Computed values

crystal & symmetry & system & functional & remark & volume change [Å³ per solute atom] \\
\hline
CoNiSi$_4$ & P4/mmm & dilute C replacing Si & r2SCAN meta-GGA & - & -3.8 \\
theta-tantalum nitride & - & dilute Si impurity & r2SCAN meta-GGA & it replaces Ta & -1.2 \\